Calculated properties

With HSE03, we obtain for NiBr2 in P-3m1 a magnetic moment of 0.7 Bohr magnetons per atom.